First-principles data

Compound  System  Method  Remark  Adsorption energy (negative if bound) [eV]
HF adsorbed on α-cristobalite SiO2(101) with 4.9 Si-CH3 per nm²  coverage 0.61 per nm², intact  CCSD(T)-corrected RPA+rSE//r²SCAN+rVV10  not checked against measurements  -0.37